At the HISS level, the neutral point defect S_i in ordered InSe0.5S0.5 [P63mc, #186] (48-atom supercell) shows a calculated largest Eg near the Fermi energy of 1.799 eV and a calculated HOMO-LUMO energy gap ΔEHL of 1.799 eV.
At the hybrid DFT (HSE06) level, barium titanate [C2/m, #12] shows a minimum interatomic distance of 1.771 angstrom.